Calculated properties

Crystal; Functional; Interface energy E_int [J/m2]
VB2/Si(111) interface; r2SCAN; 1.52
VB/6H-SiC(000-1) interface; r2SCAN; 3.14